First-principles data

Formula & Symmetry & Method & Remark & Net magnetic moment [μB/atom] \\
\hline
Na5Y4Si4O16F & I-4 & r²SCAN & - & 0.00 \\
Sr2Pd2Pt2P3 & I-4m2 & r²SCAN & - & 0.00 \\
RuTe$_8$S$_7$O$_{32}$ & P1, No. 1 & r²SCAN & - & 0.08 \\
In$_2$Bi & P6$_3$/mmc, No. 194 & r²SCAN & - & 0.00 \\
Bi$_2$GeO$_5$ & C2/m, No. 12 & r²SCAN & - & 0.00 \\
Cu$_2$SnTe$_3$ & Imm2, No. 44 & r2SCAN+rVV10 & - & 0.00 \\
CsTmCdSe$_3$ & Cmcm, No. 63 & r2SCAN+rVV10 & 4f moments left out & 0.00 \\
Mg$_7$Fe(O$_2$)$_8$ & R-3, No. 148 & r²SCAN & the magnetic order is undecided & 0.17 \\
Zn2SiSe4 & I-4 & HSE & - & 0.00 \\
Pb$_7$BeTi$_{12}$O$_{32}$ & Cm, No. 8 & HSE06+D3 & - & 0.00 \\
Bi$_4$Nb$_2$O$_{11}$ & P-1, No. 2 & r²SCAN & - & 0.00 \\
LiGeAsTe & Pca2$_1$, No. 29 & r²SCAN & - & 0.00 \\